Simulation summary

According to r2SCAN+rVV10, an S atom (bonded to 3 O and C) of intact adsorbed MeSO3H on Ru(0001), with a quarter layer of O in hcp hollows (2×2) (coverage 0.99 per nm²) (remark: at best metastable, as a reacted form is lower) has a shortest S-O bond distance of 1.42 Å, a S-O bond length (max) of 1.55 Å, a length of the S–C bond of 1.76 Å and a height along the surface normal, measured from the adsorbate-free slab's topmost heavy atom of 2.3 Å.